Q: What does r2SCAN meta-GGA give for K substituting for Sr in Ba2SrGe6 (space group Immm) (1 in 4)?
A: The electronic density of states near the Fermi level (within about 0.4 eV) is 0.273 states/eV per atom.

Q: What does r2SCAN meta-GGA give for a N_Se center in SeZn₄Zr₃ (space group I4/mcm, tetragonal) (1/4 substitution)?
A: The substitutional energy is 0.14 eV.